DFT results

compound, symmetry, case, method, remark, VBM depth below vacuum [eV]
In5As2Sb3, Cm, "(010) surface, 9.0 Å film", DFT-LDA, -, 4.90
Mo5Se9Te, Cm, "freestanding sheet, 1 layer", rev-vdW-DF2, doubtful, 5.57
SrCa3Ge2, Pmc2_1, "(110) face, 8.5 Å film", DFT (PBEsol), -, 2.50
CsAuC2, P4/mmm, "(110) face, 13.4 Å film", hybrid DFT (HSE06), -, 5.10
Ba2Ag2S2Se, C2/m, "(001) face, 5.9 Å film", rev-vdW-DF2, -, 4.47
RbTlAu2I4, I222, "(001) face, 4.3 Å film", HISS+SOC, doubtful: the result may owe much to the strain of another method's geometry, 6.64
AgBiF4, P4/mmm, "(101) surface, 9.8 Å film", DFT (PBEsol), -, 6.21
MgLa2RhO6, P21/c, "(010) surface, 5.6 Å film", DFT (r2SCAN), -, 5.10